Simulation summary

compound & symmetry & system & functional & remark & me* [mₑ] & experiment \\
\hline
CsCl-type thallium bromide & - & - & GGA-PBEsol & - & 0.17 & electron mass = 0.52 m_e (polaron mass, cyclotron resonance) \\
cubic CoPZr & F-43m, No. 216 & - & GGA-PBE & doubtful & 1.31 & - \\
Cs2SiF6 & Fm-3m & - & DFT-LDA & - & 0.48 & - \\
BaH2GeO4 & I-42d & on the lattice of SrH2GeO4 & GGA-PBEsol & - & 0.43 & - \\
antifluorite sodium oxide & - & +1.5% shear deformation between [001] and [110] & DFT-LDA & - & 0.33 & - \\
Hf2ZrO6 & P-3m1 & - & GGA-PBE & - & 0.97 & - \\
orthorhombic Al₄As₃P & Pmm2, No. 25 & +1.5% (001) biaxial strain & r2SCAN+D3(BJ) & doubtful & 0.33 & - \\
trigonal Ga₃InTe₄ & P3m1, No. 156 & - & DFT-LDA & doubtful: the gap is so narrow that the bands may be inverted & 0.06 & - \\
rhombohedral magnesium metastannate (MgSnO₃) & R32, No. 155 & - & vdW-DF-cx & - & 0.26 & - \\
trigonal AlGaInN₃ & P3m1, No. 156 & - & DFT-LDA & - & 0.26 & - \\
NaLaSn2O6 & Fm-3m & at 2.5 GPa & r²SCAN & - & 0.25 & - \\
rhombohedral AlCuO₆Ti₂ & R3, No. 146 & - & GGA-PBE & doubtful & 3.23 & - \\
orthorhombic rubidium tetrafluoroborate (RbBF₄) & Cmcm, No. 63 & - & GGA-PBE & - & 0.63 & - \\
rhombohedral Al₂BaHfO₆ & R3, No. 146 & - & GGA-PBE & - & 0.43 & - \\
monoclinic Ge₂STe & Cm, No. 8 & - & rev-vdW-DF2 & - & 0.18 & - \\
tetragonal CaO₆SrTi₂ & P4mm, No. 99 & - & GGA-PBE & doubtful & 0.66 & - \\
monoclinic BST50 (BaSrTi₂O₆) & Cm, No. 8 & +3% shear deformation between [100] and [010] & r²SCAN & - & 0.69 & - \\
tetragonal GeO₈Si₂Zr & I-4m2, No. 119 & - & GGA-PBEsol & - & 0.38 & - \\
monoclinic Al₂Ga₃InN₆ & Cm, No. 8 & +1.5% (001) biaxial strain, out-of-plane dimension fixed & GGA-PBE & - & 0.17 & - \\
tetragonal O₈Sr₂TeW & I-4, No. 82 & - & GGA-PBEsol & - & 0.97 & - \\
Cd2ZnSeTe2 & P3m1 & -0.75% biaxial strain in the (0001) plane & GGA-PBE & - & 0.05 & - \\
orthorhombic F₂HP & P2₁2₁2₁, No. 19 & -2% (001) biaxial strain & rev-vdW-DF2 & doubtful & 0.95 & - \\
AlB3N3P & Cm & +2% biaxial strain in the (001) plane & GFN1-xTB (tight binding) & - & 1.22 & - \\
rhombohedral AlIn₂O₆Sc & R3, No. 146 & uniaxial strain ε = +1% along [1-100] & GGA-PBEsol & doubtful: the differences between the cells may be largely numerical noise or rounding & 0.32 & - \\